HSE06-D3(BJ)//r²SCAN+rVV10 predicts that the reaction SiCl3* + H* → SiCl2* + HCl(g) (elimination from an adsorbed fragment; the group's Cl leaves with the other site's H, and its Si atom bonds to that site) at the two atoms of one dimer (Ge-SiCl3 and Ge-H) on otherwise H-passivated Ge(001)-2×1 surface (2.56 nm² cell) (remark: not checked against measurements) has an E_rxn to fully separated products of 2.17 eV, a reaction energy, final state = products on the surface before desorption of 1.86 eV and a desorption energy of the gaseous product of 0.31 eV.

r²SCAN+rVV10 on rescaled r²SCAN geometries gives interstitial carbon (C_i) diffusion in Ta4N5 (#87) (on the way C takes a site of N and pushes that atom out) (remark: not checked against measurements) a migration barrier for 3D diffusion without ZPE correction of 4.20 eV and a ZPE-corrected 3D migration barrier (ZPE from r2SCAN) of 4.16 eV.

GGA-PBEsol gives the band of the Si-H stretch of SiH3 bonded to O (the 3rd highest in wavenumber of 3 such; one mode per cell) at the reacting site after the step O-H* + SiH3(NiPr2) → O-SiH3* + HNiPr2 on amorphous InGaZnO4 with 6.9 OH per nm² (1.2 nm² cell) (remark: one small patch, and a learned potential made the glass; the product may have lower forms) an average bond length for the stretching mode of 1.517 Å.

r²SCAN+rVV10 gives the etch step Cl2(g) → 2 Cl (each on 2 Mo) (Cl2 breaking its Cl-Cl bond) on bare (001) face of beta-phase Mo2N (1.44 nm² cell) (remark: r2SCAN+rVV10's magnetism here may be an artefact; the surface is metastable, as it has a lower form) a ZPE(product) − ZPE(separated reactants) of 0.03 eV.

HSE06 predicts that O vacancy near the amorphous ZrO2/amorphous Al2O3 interface (5.4 Å into the amorphous ZrO2 from interface 1) (remark: one site in one model; the glass itself may hold the carrier; a lower structure may be missing; this method missed its lab check) has a thermodynamic transition level ε(+2/0) relative to the valence band maximum of amorphous ZrO2 of 4.11 eV.

DD-PBE0 on HSE06 geometries gives the S_O defect in monoclinic zirconia (charge +1, spin 1/2, on the O site with 3 Zr at a mean 2.09 Å, about C1 symmetry, nucleus: Zr with 6 O at 2.07 to 2.20 Å and 1 S at 2.47 Å, 2.47 Å from the atom with the most spin) (remark: this charge is never the stable one; the isotropic part is numerically unsure by about 3 MHz; the isotropic part lacks core polarization) an a_iso(⁹¹Zr) of 8.46 MHz.

rev-vdW-DF2 gives the band of the symmetric Hf-N stretch of N bonded to two C and Hf (one mode per cell) at the reacting site after the step O-H* + Hf(NMe2)4 → O-Hf(NMe2)3* + HNMe2 on (111) surface of MgO, hydroxylated with 13.1 bridging OH per nm² (0.9 nm² cell) (remark: such values missed their lab check in r2SCAN+rVV10; the product may have lower forms; less sure, as it couples to atoms that were held) a harmonic vibrational frequency of 502 cm⁻¹.

ωB97M-V/SMD//B3LYP-D4 gives H3PO4-mediated Si–N bond breaking with H3O⁺ participation in the Si(NH2)F2-NHSiH3 cluster model of SiN_x in aqueous media (3 further explicit waters, etchant at 1 mol/L, its parts already together, associative path) (remark: this method missed its lab check; the vibrations don't confirm a saddle) an Eel(TS1, Si-O formation) − Eel(separated reactants) of -48.7 kJ/mol.

r²SCAN predicts that B_Ga–B_Ga in gallium nitride (GaN) (charge +1, C1 symmetry, local vibrational mode: the 8th highest of 13 found about its light atoms, in a phonon gap) (remark: its lab check passed, but had no case like this; further local modes may be missing) has a harmonic frequency of 450 cm⁻¹ and an ω_harm (¹¹B → ¹⁰B at both defect B atoms) of 454 cm⁻¹.

ωB97M-V//r²SCAN+rVV10 with a CCSD(T) cluster correction gives the reaction SiH2Cl* + H* → SiH2* + HCl(g) (elimination from an adsorbed fragment; the group's Cl leaves with the other site's H, and its Si atom bonds to that site) at an atom of a step's edge and a top atom bonded to it (Si-SiH2Cl and C-H) on 4H-SiC(000-1) with bilayer-height steps and H termination away from the reaction site (2.62 nm² cell) (remark: not checked against measurements) an E_rxn to fully separated products of 3.06 eV, a reaction energy, final state = products on the surface before desorption of 2.80 eV and a desorption energy of the gaseous product of 0.25 eV.

r²SCAN-D4/SMD//B3LYP-D4 with no outer waters gives the aqueous conversion of [Hf(C5H7NO4)(OH)2(H2O)2] (distorted pentagonal bipyramidal, singlet, ligand bound by 1 amine N and 2 carboxyl O) to [Hf(C5H8NO4)(OH)3(H2O)] (octahedral, singlet, ligand bound by 2 carboxyl O, protonated at amine N) (balanced by liquid water; ligand, in any protonation state: L-glutamate) (remark: not checked against measurements) a standard Gibbs energy change at 25 °C of -0.1 kJ/mol.

HSE06 gives the N_O defect in theta-alumina (on the O site with 3 Al neighbours at a mean 1.79 Å, net spin 0 μB at charge +1 and 1 μB at charge 0) (remark: a lower electronic state was found; such barriers missed their lab check, and real ones can be far lower) a classical hole capture barrier at charge 0 from the configuration coordinate diagram of 0.17 eV.